At the LDA level, a neutral Si vacancy (site 2 of 3) in Si$_{7}$C (I$\bar{4}$2m, #121) (32-atom supercell, Si-rich conditions) (remark: doubtful: it includes the strain energy of another functional's geometry) shows a formation energy E$_{f}$ of 3.45 eV.
According to PBEsol, a neutral Ce vacancy in CeRu2P2 (I4/mmm) (25-atom cell, from the pure elements) has a formation energy E$_{f}$ of 3.79 eV.
According to MACE-MPA-0 (machine-learned potential), a neutral Co interstitial in Co$_{9}$B$_{2}$Ge$_{4}$ (I$\bar{4}$2m, #121) (30-atom cell, chemical potentials of the pure elements) has a formation energy E$_{f}$ of 0.60 eV.
At the PBEsol level, a neutral Pt vacancy in BaPtZn3 (I4mm) (25-atom cell, from the pure elements) shows a formation energy E$_{f}$ of 1.76 eV.